NiTaGe2Si2 [F222, no. 22], on the lattice of VNiGe2Si2
functional: DFT-PBE
computed band gap: 0.0 eV